First-principles data

O-Ru(C$_6$H$_6$)(chd·H)*-modified a-TiO$_2$ (4.1 OH per square nanometre), the chemisorbed product of O-H* + Ru(C$_6$H$_6$)(chd) → O-Ru(C$_6$H$_6$)(chd·H)*, reaction Ru(C6H6)(chd·H)* + H2 → RuH(C6H6)* + chd·H2, 1.46 nm² supercell, gas pressure 10 Pa / transition-state theory on HSE06-D3(BJ)//r2SCAN+rVV10 (remark: not checked against measurements; a lower path may exist; one patch of a glass that a learned potential made) / log10 of the site-normalized net reaction rate in s⁻¹ at 150 °C, with competing channels neglected: -7.0 / log10 of the site-normalized net reaction rate in s⁻¹ at 250 °C, with competing channels neglected: -4.7 / log10 of the site-normalized net reaction rate in s⁻¹ at 350 °C, with competing channels neglected: -3.1 / log10 of the site-normalized net reaction rate in s⁻¹ at 450 °C, with competing channels neglected: -2.0
hydroxylated (0001) face of hexagonal wurtzite ZnO with OH in bridging positions at 5.6 groups per nm², reaction Ru(dmbd)(CO)3 → RuC9H10O3* (in which the surface's O-H bond parts; Ru(dmbd)(CO)3 = tricarbonyl(2,3-dimethylbutadiene)ruthenium), A = 1.08 nm² per cell / rev-vdW-DF2//r2SCAN+rVV10 (remark: r2SCAN+rVV10 missed its lab check on barriers; the polar slab has an unscreened field) / apparent barrier (transition state vs. separated reactants): -0.05 eV
β-Si3N4(0001) with 6.0 OH and 6.0 NH per nm², carrying the product of Mo(cht)(CO)3 → Mo(cht)(CO)2* + CO, reaction Mo(cht)(CO)2* + H2 → MoH(CO)2(cht·H)*, 1.50 nm² cell / ωB97M-V//r2SCAN+rVV10 (remark: not checked against measurements; an approximate top, which may be no true saddle; the precursor's own reaction is doubtful; the slab has a lower form) / E$_{TS}$ − E$_{IS}$, with the adsorbed state as initial state (IS): 1.53 eV / apparent barrier (transition state vs. separated reactants): 1.44 eV
TiN(111) ending in a complete oxygen layer at the would-be nitrogen sites, with every third O atom bonded to H, dicarbonyl(cyclopentadienyl)cobalt adsorbed, A = 0.93 nm² per cell / r2SCAN+rVV10 / change in the cell's dipole moment on adsorption (positive if its positive end points outward): 0.26 e Å / adsorption-induced work function change: -0.52 eV / vibrational zero-point term in the adsorption energy: 0.03 eV / molar entropy of adsorption (harmonic) at 250 °C and 1 bar: -185 J/(mol K)
Mo(110), with half a layer of O in threefold hollows (2×1), reaction Hf(NMe2)4 → C8H23HfN4* + H* (by C-H scission, on the surface's metal atoms; Hf(NMe2)4 = tetrakis(dimethylamido)hafnium) at a full inhibitor layer of butanethiol (bound by BuSH → C4H9S* + ½ H2; 5.0 per nm²), 1.82 nm² cell / rev-vdW-DF2//r2SCAN+rVV10 (remark: not checked against measurements; a product has no bond to the surface, and might desorb) / reaction energy to the adsorbed products, relative to the separated reactants: 1.12 eV
OH-terminated amorphous Al$_2$O$_3$ (7.2 OH nm⁻²), reaction O-H* + ZnEt2 → O-ZnEt* + C2H6 (ZnEt2 = diethylzinc) at a full inhibitor layer of (dimethylamino)trimethylsilane (bound by SiMe3(NMe2) + H* → SiC3H9* + C2H7N; 2.7 per nm²), 1.11 nm² supercell, gas pressure 10 Pa / transition-state theory on optB88-vdW//r2SCAN+rVV10 (remark: not checked against measurements; one patch of a glass that a learned potential made; the slab has a lower form; with estimated vibrations) / log10 of the site-normalized net reaction rate in s⁻¹ at 150 °C, with competing channels neglected: 0.1 / log10 of the site-normalized net reaction rate in s⁻¹ at 250 °C, with competing channels neglected: -0.1 / log10 of the site-normalized net reaction rate in s⁻¹ at 350 °C, with competing channels neglected: -0.2
bare Ru(0001) slab, reaction C8H20NSi* → CH2* + C7H18NSi* at a full inhibitor layer of butyl(dimethylamino)dimethylsilane (bound by SiMe2(nBu)(NMe2) → SiC8H20N* + ½ H2; 1.9 per nm²), A = 1.57 nm² per cell / transition-state theory on rev-vdW-DF2//r2SCAN+rVV10 (remark: r2SCAN+rVV10 missed its lab check on layers' densities and losses; the products may lie far above their lowest places; with estimated vibrations) / log10 of the backward rate constant (s⁻¹) at 250 °C: 7.1
bare Co(0001) slab, reaction Ru(acac)2(CO)2 → C12H13O6Ru* + H* (by C-H scission; Ru(acac)2(CO)2 = bis(acetylacetonato)dicarbonylruthenium), 1.47 nm² supercell, gas pressure 10 Pa / transition-state theory on optB88-vdW//r2SCAN+rVV10 (remark: r2SCAN+rVV10 missed its lab check on sticking probabilities; a higher saddle may lie on the way; an unconfirmed saddle; from a constrained structure, not a true saddle) / log10 of the backward rate constant (s⁻¹) at 250 °C: 5.6 / log10 of the fraction of impinging molecules that react at 250 °C: 0.0
disordered RuO2 layer on Ru(0001), with 3.8 OH per nm² (a model of ruthenium's native oxide), carrying the product of O-H* + Ru(tmm)(CO)3 → O-Ru(CO)3(tmm·H)*, reaction Ru(CO)3(tmm·H)* + H2 → RuH(CO)3* + tmm·H2, A = 1.57 nm² per cell / rev-vdW-DF2//r2SCAN+rVV10 (remark: not checked against measurements; its electronic state is in doubt; one patch of a glass that a learned potential made) / reaction energy to the adsorbed products, relative to the separated reactants: -0.61 eV / net reaction energy with reactants and products at infinite separation: 0.73 eV / reaction energy between isolated reactants and isolated products, surface annealed: 0.25 eV / product desorption energy: 1.33 eV
distorted cubic TaN(100), bare, pentakis(dimethylamido)tantalum adsorbed on a full inhibitor layer of bis(dimethylamino)dimethylsilane (bound by SiMe2(NMe2)2 → SiC4H12N* + C2H6N*; 1.3 per nm²), A = 1.54 nm² per cell / r2SCAN+rVV10 (remark: not checked against measurements; its electronic state is in doubt; the ideal slab's distortion is peculiar to this cell) / molecular ΔE$_{ads}$ (negative for binding): -0.89 eV
OH-terminated amorphous SiO$_2$ (4.1 OH nm⁻²), (cyclopentadienyl)tris(dimethylamido)hafnium adsorbed on a full inhibitor layer of CF3COOH (bound by CF3COOH + OH* → C2O2F3* + H2O; 3.4 per nm²), less one molecule per cell,, A = 1.45 nm² per cell / r2SCAN+rVV10 (remark: one patch of a glass that a learned potential made; the slab has a lower form) / shortest distance from the molecule's H to an inhibitor's F: 2.41 Å / elevation of the precursor's Hf above the highest non-hydrogen atom of the undisturbed layer: -0.1 Å / Bader net charge of the adsorbate: 0.06 e
bare Cu(111), bis(ethylcyclopentadienyl)ruthenium adsorbed on a full inhibitor layer of butyltrihydroxysilane (bound by Si(nBu)(OH)3 → SiC4H11O3* + ½ H2; 5.4 per nm²), less one molecule per cell,, 1.48 nm² cell / rev-vdW-DF2//r2SCAN+rVV10 (remark: not checked against measurements; the reference layer relaxed to a lower form) / molecular ΔE$_{ads}$ (negative for binding): -0.48 eV